Computed values

## the reaction Mo(CH2CHCH2)* → Mo* + CH2CHCH2* on Mo(111)
r²SCAN+rVV10//rev-vdW-DF2 results
remark: the same calculation in rev-vdW-DF2 missed its lab check
forward activation barrier from the adsorbed reactant: 0.69 eV

## CCHCH(O)CHCCC* → CCHCH(O)CHCC* + C* on Ru(10-11)
optB88-vdW//rev-vdW-DF2 results
remark: the same calculation in rev-vdW-DF2 missed its lab check
forward activation barrier from the adsorbed reactant: 1.43 eV